Calculated properties

We ran r²SCAN+rVV10 on monoclinic CdIn35Bi35O [Pm, No. 6] (spin-paired calculation) and found that its calculated band gap is 0.0 eV.
We ran r²SCAN on a neutral vacant oxygen site (Vac_O) in tetragonal K8Bi3Pa5O24 [P4/m, No. 83] (O-rich chemical potentials) and found that its formation enthalpy is 1.2 eV.
We ran HSE on monoclinic Bi2ZnTiMoO9 [Cm, No. 8] and found that its calculated band gap is 2.7 eV.
We ran r²SCAN on Al14As3P11 [P3] and found that its high-frequency dielectric constant ε_∞ (r2SCAN) is 7.56.
We ran r²SCAN+rVV10 on Cs2W3O8F4 [C2] and found that its enthalpy of formation is -2.6 eV per atom.
When MgIn8 [I4/mmm] is calculated with r²SCAN+rVV10, the G is 7 GPa and the Young's modulus of elasticity is 20 GPa.
We ran HSEsol on Ba24Sb7H(BO3)8 [Cm] and found that its magnetic moment per atom is 0.0 μ_B/atom.
When the (02-21) facet of rhombohedral GaAl3Te5 [R32, No. 155] is calculated with r²SCAN+rVV10 (remark: may be polar), the surface energy is 0.4 J/m2.
When a neutral O vacancy in TlAg3Al4O12 [Im-3] is calculated with r²SCAN, the total magnetic moment change ΔM upon vacancy formation is 0.00 μ_B.
When hexagonal Fe4GaSb [P-62m, No. 189] is calculated with GGA-PBEsol, the highest magnetic moment on any atom is 1.92 μ_B, the μ_0M is 0.95 T, the abs(P(E_F)) is 3 % and the magnetic energy difference ΔE = E_other − E_FM (lowest-energy other order) is 16 meV per magnetic atom.
We ran r²SCAN+rVV10 on tetragonal KPb14MoS16 [I4/mmm, No. 139] (remark: the magnetic order is undecided) and found that its magnetic moment per atom is 0.1 μ_B/atom.
When rhombohedral HgCdZn2Ti9N8 [R3m, No. 160] is calculated with r²SCAN, the ρ is 6.81 g/cm^3, the E_compound − E_competing phases is 19 meV/atom, the cohesive energy per atom is 5.55 eV per atom and the density of states at the Fermi level is 0.46 per eV per atom.
When Sr2Si3O8 [P21] is calculated with r²SCAN, the magnetic moment per atom is 0.0 μ_B/atom.
When tetragonal Cu3Sb [P4/nmm, No. 129] is calculated with r²SCAN, the magnetic moment per atom is 0.0 μ_B/atom.
When hexagonal LiNiSn [P-62m, No. 189] is calculated with r²SCAN, the ρ is 6.56 g/cm^3, the cohesive energy per atom is 3.34 eV per atom and the density of states at the Fermi level is 0.463 per eV per atom.
We ran r²SCAN on monoclinic LiSrAlN2 [P21/c, No. 14] and found that its cell volume per atom is 13 Å³ per atom.